An O atom (bonded to 1 In, 1 Ga and 2 Zn; 3.10 Å from the defect) at an O vacancy (charge 0; the missing O was bonded to 2 In and 2 Zn; nearest metals In at 1.4 Å, Zn at 2.0 Å, Zn at 2.0 Å, Zn at 3.3 Å and Ga at 3.3 Å) in non-crystalline InGaZnO4 formed by cooling at 270 kelvin per picosecond was studied in DFT-r2SCAN (remark: not checked against measurements; a learned potential made the glass; the structure isn't a minimum in HSE06; includes a lasting rearrangement of the glass; with the core hole its sign may differ), where its initial-state O 1s core-level binding energy shift relative to the O average in the defect-free film equals 0.01 eV and its initial-state ΔBE(O 1s) vs. the same atom without the defect equals -0.03 eV.